Calculated properties

formula, symmetry, case, lab value, functional, computed minimum vertical band gap [eV]
rhombohedral SiSn, R3m, -, -, DFT (PBE), 0.440
CaTiO3, Pm-3m, on the lattice of SrTiO3, "unstrained CaTiO3 (orthorhombic perovskite, Pnma): smallest direct gap 3.5 eV (Gamma-Gamma, approximate)", HSE06 hybrid DFT, 3.656